Simulation summary

Task: estimate the RPBE ΔSCF on r²SCAN+rVV10 geometries result for a surface Ta atom (bonded to 5 N, and to O of the adsorbate; 0.3 Å below the adsorbate-free surface's top heavy atom) beside reacted MoOCl4 (split into Cl4Mo (on N and Ta) and O (on Ta)) on bare, distorted (100) surface of cubic TaN (areal coverage of 0.65 per square nanometer) (remark: its lab check passed, but had no case like this; the thin slab distorts; the surface is metastable, as it has a lower form; the slab is probably too thin, so it may be 0.4 eV off; other products may be lower).
Answer: Ta 4f7/2 binding energy shift relative to the substrate peak 0.68 eV

Q: What does HSE06 ΔSCF on r²SCAN+rVV10 geometries give for a Ta atom (in Cl4Ta; bonded to 4 Cl, and to 2 O of the surface) of reacted TaCl5 (split into Cl4Ta (on In and O) and Cl (on In)) on clean bixbyite In₂O₃(111) surface (areal coverage of 0.56 per square nanometer) (remark: not checked against measurements; other products may be lower; less sure for a transition metal in a compound)?
A: The Ta 4f7/2 binding energy shift relative to Ta bonded to 5 Cl in gas-phase TaCl₅ is -2.39 eV.

Q: What does r²SCAN ΔSCF on r²SCAN+rVV10 geometries give for a Ta atom (in C8H19N2Ta; bonded to 2 N, and to 2 O of the surface) of the adsorbed product of the step O-H* + O-Ta(NtBu)(NEt2)2* → (O)2Ta(NtBu)(NEt2)* + HNEt2 (earlier: Ta(NtBu)(NEt2)3 binds at O-H and loses NEt2 as HNEt2) on amorphous Ta2O5 with 4.7 OH per nm² (coverage 0.79 per nm²) (remark: its lab check passed, but had no case like this; one small patch, and a learned potential made the glass; the surface is metastable, as it has a lower form; the product may have lower forms; less sure for a transition metal in a compound)?
A: The Ta 4f7/2 binding energy shift relative to the substrate peak is -2.11 eV, the initial-state contribution to the substrate-referenced tantalum 4f7/2 binding-energy shift is -2.22 eV and the final-state (screening) contribution to the Ta 4f7/2 binding energy shift from the substrate line is 0.11 eV.

Task: estimate the r²SCAN ΔSCF on r²SCAN+rVV10 geometries result for a Ta atom (bonded to 5 F, and to 2 O of the surface) of intact adsorbed TaF5 on hydroxylated monoclinic HfO₂(1̄11) surface (2.3 terminal OH/nm², 2.3 bridging OH/nm²) (areal coverage of 0.76 per square nanometer) (remark: not checked against measurements; partly dissociated, with a bond stretched by over 18%; a bond of the surface opens; less sure for a transition metal in a compound).
Answer: Ta 4f7/2 binding energy shift relative to Ta bonded to 5 F in gas-phase TaF₅ -3.17 eV, Ta 4f7/2 CLS in the initial-state approximation, relative to Ta bonded to 5 F in an isolated TaF₅ molecule -1.13 eV and screening contribution to the Ta 4f7/2 binding energy shift with respect to Ta bound to 5 F atoms in gaseous TaF₅ -2.04 eV

Task: estimate the r²SCAN ΔSCF on r²SCAN+rVV10 geometries result for a Ta atom (in Cl4Ta; bonded to 4 Cl, and to 3 Pt of the surface) of the adsorbed product of the step TaCl5 → TaCl4* + Cl* on bare Pt(111) (coverage 0.94 per nm²) (remark: not checked against measurements; the program warned about the relaxation's electronic state; the product may have lower forms; less sure for a transition metal in a compound).
Answer: XPS chemical shift of Ta 4f7/2 vs. Ta bonded to 5 Cl in TaCl₅(g) (adsorbate-free surface work function added) -3.30 eV, Ta 4f7/2 binding-energy shift excluding final-state relaxation, with the pre-adsorption surface work function added (reference: Ta bonded to 5 Cl in gas-phase TaCl₅) -0.47 eV and final-state (FS) term of the Ta 4f7/2 CLS (ref. Ta bound to 5 Cl in TaCl₅ gas, adsorbate-free surface WF added) -2.83 eV

Task: estimate the PBEsol ΔSCF on r²SCAN+rVV10 geometries result for a Ta atom (in a molecule with no bond to the surface; bonded to 5 N) of intact adsorbed Ta(NMe2)5 on hydroxylated α-Al2O3(0001), with 15.3 bridging OH per nm² (coverage 0.73 per nm²) (remark: not checked against measurements; less sure for a transition metal in a compound).
Answer: core-level Ta 4f7/2 binding-energy shift relative to Ta bonded to 5 N in gaseous Ta(NMe2)5 -0.70 eV

Q: What does PBEsol ΔSCF on r²SCAN+rVV10 geometries give for a Ta atom (in C8H24N4Ta; bonded to 4 N, and to Ge of the surface) of reacted Ta(NMe2)5 (split into C8H24N4Ta (on Ge) and C2H6N (on Ge)) on pristine p(2×2)-reconstructed Ge(100) with buckled dimers (areal coverage of 0.78 per square nanometer) (remark: not checked against measurements; other products may be lower; less sure, as electrons probably drifted into a level that the hole pulls down; less sure for a transition metal in a compound)?
A: The core-level Ta 4f7/2 binding-energy shift relative to Ta bonded to 5 N in gaseous Ta(NMe2)5 is -0.01 eV.

Task: estimate the PBEsol ΔSCF on r²SCAN+rVV10 geometries result for a Ta atom (bonded to H and 5 Cl) of intact adsorbed TaCl5 on (100)-oriented Si₀.₅Ge₀.₅ in the 2×1 dimer reconstruction with one chemisorbed H at every dimer atom (areal coverage of 0.82 per square nanometer) (remark: not checked against measurements; one random arrangement of the alloy; less sure, as electrons probably drifted into a level that the hole pulls down; less sure for a transition metal in a compound).
Answer: Ta 4f7/2 binding energy shift relative to Ta bonded to 5 Cl in gas-phase TaCl₅ -2.41 eV